Calculated properties

With PET-OMat-S (machine-learned potential), we obtain for TiCo7Al6 in #123 an elastic stiffness c44 of 123.3 GPa and a νH of 0.287.
With PET-OMAD-S (machine-learned potential), we obtain for Zr2Si2SeS in #99 an elastic stiffness c44 of 75.18 GPa, a νH of 0.236, a polycrystalline longitudinal sound velocity of 6.241 km/s, a transverse sound velocity vt of the polycrystalline aggregate of 3.670 km/s and a ΘD (elastic) of 468.5 K.
Calculations on Si3Ge2Sn in #156 with MACE-MPA-0 (machine-learned potential) yield an elastic stiffness c44 of 28.75 GPa.
With MACE-MPA-0 (machine-learned potential), we obtain for Zn3SSeTe in #156 an elastic stiffness c44 of 18.99 GPa.